Computed values

crystal; case; functional; remark; result
an O vacancy with added H and F near the interface of orthorhombic Hf0.5Zr0.5O2(100) on amorphous SiO2; 0.7 Å into the orthorhombic Hf0.5Zr0.5O2 from interface 1; HSE; "one site in one model; shallow levels aren't counted; its depth differs with its charge"; "favored charge state at EF = EV of orthorhombic Hf0.5Zr0.5O2 2 e; stable charge state (EF at CBM of orthorhombic Hf0.5Zr0.5O2) -2 e"
clean h-La2O3(0001) surface; ordered monolayer of the carboxylic acid C11H5F17O2 (R-COOH → RCOO* + H*, R = 1H,1H,2H,2H-perfluorodecyl, H* on a surface anion), surface density 2.99 molecules per nm², 2 in each cell; rev-vdW-DF2; "this kind of calculation missed its lab check; such changes were mostly too negative; includes a rearrangement of the surface"; work function shift ΔΦ on coating (vacuum-level step, excluding band bending) -0.04 eV